We ran PBE on Cd2ZnTe3 [P6_3mc, hexagonal] and found that its density is 5.479 g/cm^3, its average nearest-neighbour interatomic distance is 2.773 Å, its a is 4.563 Å and its c-axis lattice parameter is 22.62 Å.
When Al2TaSbO8 [P2, monoclinic] is calculated with r2SCAN, the density is 6.705 g/cm^3, the average nearest-neighbour interatomic distance is 1.897 Å, the a is 4.519 Å, the cell length b is 5.436 Å, the c-axis lattice parameter is 4.887 Å and the conventional-cell β is 91.50 °.
We ran PBEsol on CoCuSn [P6_3/mmc, hexagonal] and found that its density is 9.641 g/cm^3, its average nearest-neighbour interatomic distance is 2.521 Å, its a is 4.239 Å, its c-axis lattice parameter is 5.340 Å and its ⟨d⟩ from the Sn site to its 11 NNs is 2.673 Å.
When AgGaSeTe [I2_12_12_1, orthorhombic] is calculated with PBEsol, the density is 5.913 g/cm^3, the average nearest-neighbour interatomic distance is 2.536 Å, the a is 6.020 Å, the cell length b is 6.185 Å, the c-axis lattice parameter is 11.59 Å and the ⟨d⟩ from the Ag site to its 4 NNs is 2.677 Å.
When antiperovskite La3InN [Pm-3m] (-1% biaxial strain in the (001) plane) is calculated with r2SCAN, the density is 6.776 g/cm^3, the average nearest-neighbour interatomic distance is 2.762 Å, the shortest In–neighbor distance in the first coordination shell is 3.597 Å, the longest In–neighbour distance in the first coordination sphere is 3.625 Å and the lattice strain Δd/d0 of the (001) planes is 0.567 %. Experiment gives unstrained La3InN (cubic, Pm-3m) a density of 6.821 g/cm³ (calculated from X-ray lattice parameter).
When Sn2SSe [R-3m, rhombohedral] is calculated with PBE, the density is 5.480 g/cm^3, the average nearest-neighbour interatomic distance is 2.958 Å, the a is 4.213 Å, the c-axis lattice parameter is 20.61 Å and the ⟨d⟩ from the Sn site to its 6 NNs is 2.978 Å.
We ran PBE on TaWMoNi [F-43m] and found that its density is 14.08 g/cm^3, its average nearest-neighbour interatomic distance is 2.710 Å, its a is 6.258 Å and its ⟨d⟩ from the Ta site to its 8 NNs is 2.710 Å.
We ran PBE on Tl3As5O9 [P31m, trigonal] and found that its density is 4.961 g/cm^3, its average nearest-neighbour interatomic distance is 1.923 Å, its a is 8.680 Å, its c-axis lattice parameter is 5.806 Å and its ⟨d⟩ from the Tl site to its 7 NNs is 3.120 Å.
When HfAgGe [I4/mmm, tetragonal] is calculated with PBEsol, the density is 11.32 g/cm^3, the average nearest-neighbour interatomic distance is 2.688 Å, the a is 3.844 Å, the c-axis lattice parameter is 14.26 Å and the ⟨d⟩ from the Ag site to its 12 NNs is 2.871 Å.
We ran PBEsol on RhCuAl [Fmmm, orthorhombic] and found that its density is 7.928 g/cm^3, its average nearest-neighbour interatomic distance is 2.467 Å, its a is 4.773 Å, its cell length b is 7.334 Å, its c-axis lattice parameter is 9.260 Å and its average distance from the Rh site to its first coordination shell is 2.582 Å.
When TlGa3AlSb5 [R3m, rhombohedral] is calculated with r2SCAN, the density is 5.691 g/cm^3, the average nearest-neighbour interatomic distance is 2.681 Å, the a is 4.419 Å, the c-axis lattice parameter is 54.31 Å and the ⟨d⟩ from the Sb site to its 4 NNs is 2.711 Å.
We ran PBEsol on Li2RhGa [F-43m, cubic] (biaxial ε∥ = -3%, (001) plane) and found that its density is 6.090 g/cm^3, its average nearest-neighbour interatomic distance is 2.550 Å, its shortest Li–neighbor distance in the first coordination shell is 2.550 Å, its longest Li–neighbour distance in the first coordination sphere is 2.550 Å and its lattice strain Δd/d0 of the (001) planes is 4.497 %.
We ran r2SCAN on WMoSe6 [P4/mmm, tetragonal] and found that its density is 5.260 g/cm^3, its average nearest-neighbour interatomic distance is 2.454 Å, its a is 4.916 Å, its c-axis lattice parameter is 9.845 Å and its ⟨d⟩ from the Se site to its 2 NNs is 2.459 Å.
We ran PBE on B5P4Sb [Imm2, orthorhombic] and found that its density is 3.863 g/cm^3, its average nearest-neighbour interatomic distance is 1.987 Å, its a is 3.311 Å, its cell length b is 16.59 Å, its c-axis lattice parameter is 4.692 Å and its ⟨d⟩ from the B site to its 4 NNs is 2.035 Å.
When Li2TaNbO6 [Pmm2, orthorhombic] is calculated with r2SCAN, the density is 5.168 g/cm^3, the average nearest-neighbour interatomic distance is 1.884 Å, the a is 3.877 Å, the cell length b is 5.491 Å, the c-axis lattice parameter is 5.791 Å and the average distance from the Li site to its first coordination shell is 2.638 Å.
We ran PBEsol on lutetium oxyfluoride [R-3m, rhombohedral] and found that its density is 9.424 g/cm^3, its average nearest-neighbour interatomic distance is 2.269 Å, its a is 3.716 Å, its c-axis lattice parameter is 18.56 Å and its ⟨d⟩ from the Lu site to its 8 NNs is 2.300 Å. In experiments on LuOF (R-3m), a = 3.718, c = 18.52 Å (rhombohedral, hexagonal axes).